DFT results

compound & space group & functional & formation enthalpy [eV atom⁻¹] \\
\hline
Mg3ZnS4 & P-43m & r²SCANh & -1.50 \\